DFT results

crystal, theory, remark, activation barrier from the separately adsorbed reactants [eV]
reaction CH2NC* + O* → CHNC* + OH* on the Mo(111) surface, optB88-vdW//rev-vdW-DF2, the same calculation in rev-vdW-DF2 missed its lab check, 1.08
reaction CH2CH* + O* → C2H2* + OH* on the Ru(0001) surface, optB88-vdW//rev-vdW-DF2, the same calculation in rev-vdW-DF2 missed its lab check, 1.39